Computed values

We ran r2SCAN-D4//ωB97X-D3(BJ) on the gas-phase protolysis Pt(acac)2 + HCOOH → Pt(HCOO)(acac) + Hacac (Hacac: acetylacetone (enol), acac: acetylacetonate) (remark: the same calculation in ωB97M-V missed its lab check on activation energies; the saddle lies below the separated products; part of the path wasn't followed, so the barrier may be higher) and found that its 298 K activation enthalpy for the singlet channel measured from the separated-reactant asymptote is 44.8 kJ/mol.
When the gas-phase reaction Ti(NHMe)(NMe2)3 → TiH(NMe2)3 + HN=CH2 is calculated with PBE0-D3(BJ), the transition-state imaginary wavenumber (magnitude) is 164 cm⁻¹, the interatomic distance between carbon and hydrogen in the transition state, for the bond that breaks is 2.325 Å, the interatomic distance between titanium and nitrogen in the transition state, for the bond that breaks is 2.394 Å and the forming Ti-H bond length in the transition state is 1.768 Å.
We ran DFT-PBEsol on wurtzite ZnO with Be on 8.33% of the cation sites ((0001) film at -2% biaxial strain, one quasi-random Zn44Be4O48 cell, single domain) (remark: not checked against measurements) and found that its piezoelectric coefficient e33 is 0.98 C/m2, its piezoelectric coefficient e31 is -0.79 C/m2, its piezoelectric coefficient e15 is -0.57 C/m2 and its substrate-clamped piezoelectric coefficient (e31,f) is -1.23 C/m2.
We ran HISS on Be replacing Hf in monoclinic HfO2 (μ_tot(q = -1) = 1 μB, μ_tot(q = -2) = 0 μB) (remark: it has rearranged away from the named sites; one charge is never the lowest (negative U)) and found that its total mass-weighted distortion ΔQ (-1/-2) is 3.27 amu^½ Å and its largest single-atom relaxation between charge states -1 and -2 is 0.20 Å.
When an isolated pair of neutral Se and Br atoms (lowest electronic state found, head-on collision, by centre-of-mass energy) is calculated with scalar-relativistic LDA (remark: not checked against measurements), the r_min(E = 1 eV) is 1.753 Å, the r_min(E = 3 eV) is 1.689 Å, the r_min(E = 10 eV) is 1.547 Å, the r_min(E = 30 eV) is 1.349 Å, the r_min(E = 100 eV) is 1.081 Å and the r_min(E = 300 eV) is 0.831 Å.
We ran DFT-r2SCAN on an O atom (of a hydroxyl; neighbours Ga at 1.91 Å (which has 5 O), In at 2.18 Å (5 O); H at 0.973 Å; 0.97 Å from the defect) at interstitial H (charge -1; as a hydroxyl; nearest metals Ga at 2.4 Å, In at 2.8 Å, In at 2.8 Å, Ga at 2.9 Å and Zn at 2.9 Å) in low-density amorphous InGaZnO4 (5.53 g/cm³) (remark: such values missed their lab check; a learned potential made the glass; it may ionize in a larger cell; metals trap two of the electrons, and in HSE06 such forms are almost never as stable as charge +1; includes a lasting rearrangement of the glass) and found that its ¹⁷O quadrupole coupling constant (C_Q) is -6.40 MHz and its EFG asymmetry parameter η is 0.55.
We ran r2SCAN on r2SCAN+rVV10 geometries on a surface Ru atom (bonded to 9 Ru, and to N of the adsorbate; 0.2 Å above the adsorbate-free surface's top heavy atom; one of 3 alike) beside intact adsorbed ZrCp(NMe2)3 on clean Ru(0001) surface (surface coverage 0.99 nm⁻²) and found that its initial-state Bader charge of Ru (no core hole) is -0.01 e and its Bader charge of Ru with the core hole (hole charge included) is -0.26 e.
When a Zn atom (bonded to 4 O at 1.90 to 2.14 Å) in a-In–Ga–Zn–O with cation ratio In:Ga:Zn = 1:1:2 (no defects, quench #6) is calculated with DFT-r2SCAN (remark: such values missed their lab check; a learned potential made the glass), the ⁶⁷Zn NMR quadrupolar coupling parameter C_Q is 34.1 MHz and the EFG asymmetry parameter η is 0.75.
When the reaction Al(N(CH3)2)(acac)* → Al(N(CH3)2)* + acac* on Al-terminated RuAl(100) (acac: acetylacetonate) is calculated with harmonic transition-state theory on RPBE//rev-vdW-DF2, the log10 k_f(200 °C) in s⁻¹ is -3.5, the log10 k_f(300 °C) in s⁻¹ is -0.5, the log10 k_f(400 °C) in s⁻¹ is 1.6 and the 300 °C reverse rate constant per site at unit coverages, log10(k/s⁻¹) is 8.3.
We ran DFT-r2SCAN on the complex formed by the O vacancy and C replacing Si in low quartz (SiO2) (q = +2) (remark: such values missed their lab check; an unsure alignment) and found that its initial-state O 1s core-level binding energy shift relative to the pristine crystal for an atom 2.3 Å from the defect center is 1.82 eV, its initial-state Si 2p core-level binding energy shift relative to the pristine crystal for an atom 2.4 Å from the defect center is 2.35 eV, its initial-state O 1s core-level binding-energy shift relative to the perfect crystal, averaged over 2 atoms 2.5 Å from the defect center is 1.88 eV, its initial-state O 1s core-level binding energy shift relative to the pristine crystal for an atom 2.8 Å from the defect center is 3.70 eV, its initial-state O 1s core-level binding energy shift relative to the pristine crystal for an atom 3.0 Å from the defect center is 3.77 eV and its initial-state O 1s core-level binding energy shift relative to the pristine crystal for an atom 3.4 Å from the defect center is 3.57 eV.
We ran r2SCAN+rVV10 on the reaction Mo(CO)6 → Mo(CO)5* + CO at a full inhibitor layer of butylamine (bound by BuNH2 + OH* → C4H10N* + H2O; 3.6 per nm²), less one molecule per cell, on amorphous Al2O3 with 7.2 OH/nm² (slab cell with a surface area of 1.11 nm²) (remark: not checked against measurements; one patch of a glass that a learned potential made; the separated products may be too high; the slab has a lower form) and found that its reaction energy from the separated reactants to the separated products is 0.70 eV.
We ran r2SCAN-D4/SMD//B3LYP-D4 on the aqueous oxidation of the Ge-Si bond of GeH-Si at a corner of a ten-atom cage cut from silicon and capped with H, as on a (111) face, with Si elsewhere (a cluster model of SiGe) by H2O2 (3 further explicit waters, etchant at 1 mol/L, multistep oxidation) (remark: this method missed its lab check; ωB97M-V's barriers for Ge and SiGe are far above those from measured etch rates) and found that its activation free energy at 25 °C (largest rise from the reactants or any earlier minimum) is 80.6 kJ/mol and its per-bond log10 TST rate (rate in s⁻¹) for 1 M etchant at T = 25 °C is -1.3.
We ran transition-state theory on rev-vdW-DF2//r2SCAN+rVV10 on the reaction NH3 → NH2* + H* on clean Mo(110) surface (A = 1.12 nm², P = 10 Pa) (remark: this method missed its lab check on sticking probabilities; assumes that the H is carried off) and found that its log₁₀ of the net reaction rate per surface site (s⁻¹) at 150 °C, side reactions ignored is 4.5, its log₁₀ of the net reaction rate per surface site (s⁻¹) at 250 °C, side reactions ignored is 4.6, its log₁₀ of the net reaction rate per surface site (s⁻¹) at 350 °C, side reactions ignored is 4.4 and its log₁₀ of the net reaction rate per surface site (s⁻¹) at 450 °C, side reactions ignored is 4.1.
When Ti(CH3C(CH2)CH3)I3 adsorbed on Al-terminated γ-TiAl(110) is calculated with r2SCAN+rVV10//rev-vdW-DF2 (remark: the same calculation in rev-vdW-DF2 missed its lab check; some starts fell apart, so it may be short-lived; the slab's lower magnetic state isn't used), the formation energy (reference phases: Ti(s), CH4(g), HI(g), H2(g)) is -2.39 eV.
When the complex formed by the N vacancy and Sc replacing Ga in hexagonal GaN (μ_tot(q = +2) = 1 μB, μ_tot(q = +1) = 0 μB) is calculated with HSE06 + one-dimensional multiphonon theory (remark: such values missed their lab check badly, and real capture can be far faster), the direct MPE hole capture cross section at 300 K (initial charge +1) is 9.9e-18 cm², the direct MPE hole capture cross section at 150 K (initial charge +1) is 9.6e-19 cm², the direct MPE hole capture cross section at 450 K (initial charge +1) is 2.8e-17 cm², the hole capture coefficient C_p at 300 K by direct multiphonon capture, initial charge state +1 is 1e-10 cm³/s and the activation energy of the hole capture cross section near 300 K for charge state +1 is 0.07 eV.
When CHCHCHC(a) → CHCHCC(a) + H(a) on IrAl(110)-Al/Ir is calculated with rev-vdW-DF2, the C-H separation at the saddle point for the dissociating bond is 1.49 Å, the absolute value of the transition-state imaginary frequency, frozen slab is 1307 cm⁻¹, the Bader charge on the adsorbate in the transition state (net) is -1.14 e and the ZPVE correction to the forward barrier height is -0.18 eV.
We ran DFT-r2SCAN on an O atom (bonded to 3 Ga; 3.70 Å from the defect) at interstitial H (charge +1; as a hydroxyl; nearest metals Ga at 2.4 Å, Ga at 2.5 Å, Ga at 2.8 Å, Ga at 3.3 Å and Ga at 3.3 Å) in amorphous Ga2O3 (remark: such values missed their lab check; a learned potential made the glass; includes a lasting rearrangement of the glass) and found that its ¹⁷O quadrupole coupling constant (C_Q) is 5.04 MHz and its EFG asymmetry parameter η is 0.50.
We ran PBEsol on rescaled r2SCAN geometries on the F-N complex (off-center substitutional F at the Al site, interstitial N) in Al (Fm-3m, No. 225) (108-atom host supercell, solutes separated by 2.72 Å, no host atom adjacent to both, 3 aluminum atoms around F and 3 around N) (remark: not checked against measurements; takes r2SCAN's k-mesh correction, which is too large for this functional; may include binding to the vacancy beside F; the interaction reaches far, so further shells and periodic images may matter) and found that its pair binding energy (positive when binding is favorable) is -0.563 eV.
When an O atom (bonded to 3 In and 1 Zn; 2.89 Å from the defect) at interstitial H (charge +1; as a hydroxyl; nearest metals Ga at 2.4 Å, In at 2.6 Å, Zn at 2.6 Å, Ga at 2.8 Å and In at 3.1 Å) in a-In–Ga–Zn–O with cation ratio In:Ga:Zn = 3:2:1 is calculated with LAK on r2SCAN geometries (remark: such values missed their lab check; a learned potential made the glass), the ¹⁷O quadrupole coupling constant (C_Q) is 1.37 MHz.
We ran r2SCAN+rVV10//rev-vdW-DF2 on chd adsorbed on Si-terminated tetragonal WSi2(112) (chd: 1,3-cyclohexadiene) (remark: the same calculation in rev-vdW-DF2 missed its lab check on binding energies) and found that its ΔG_ads (harmonic approximation, 200 °C, 10 Pa) is -0.88 eV, its ΔG_ads (harmonic approximation, 300 °C, 10 Pa) is -0.59 eV and its ΔG_ads (harmonic approximation, 400 °C, 10 Pa) is -0.31 eV.
When HfReSi (P-62m) (r2SCAN structure) is calculated with LAK + Boltzmann transport with a constant mean free path (remark: the same calculation in r2SCAN missed its lab check; so anisotropic that a polycrystal's value can lie far from the mean), the ordinary low-field Hall coefficient R_H for B ∥ a at 295 K (negative for electrons) is 13.6 ×10⁻¹⁰ m³/C, the ordinary Hall coefficient R_0 in the low-field limit (T = 295 K, H ∥ c, negative for electrons) is 24.6 ×10⁻¹⁰ m³/C and the directional mean of the ordinary Hall coefficient for ω_cτ ≪ 1 at 295 K (R_H < 0 for electrons) is 17.3 ×10⁻¹⁰ m³/C.
We ran a collision-limit estimate on CCSD(T)//PBE0-D3(BJ) on the gas-phase reaction Ir(thd)(CO)2 → Ir(thd)(CO) + CO (thd: 2,2,6,6-tetramethyl-3,5-heptanedionato) (remark: not checked against measurements) and found that its log10 k_∞ (s⁻¹), upper bound, 200 °C is -12.8, its log10 k_∞ (s⁻¹), upper bound, 300 °C is -7.3 and its log10 k_∞ (s⁻¹), upper bound, 400 °C is -3.5.
We ran r2SCAN+rVV10 on GaN in the flat-layer P6_3/mmc-type hexagonal structure (planarity imposed), 16.7% of cation sites occupied by Sc (epitaxially strained to the (0001) plane of the wurtzite phase at -2% biaxial strain, single Ga40Sc8N48 SQS) and found that its ECN(Ga) is 3.1, its mean bond length around Ga is 1.822 Å, its ECN(Sc) is 3.9, its mean bond length around Sc is 2.023 Å, its ECN(N) is 3.0 and its mean bond length around N is 1.843 Å.
When an F atom (bonded to N; one of 2 alike) of intact adsorbed NF2 on bare Cu(111) (coverage 1.14 per nm²) is calculated with PBEsol ΔSCF on r2SCAN+rVV10 geometries (remark: its lab check passed, but had no case like this), the F 1s BE (vs. E_F, one-point calibration to experiment) is 684.48 eV.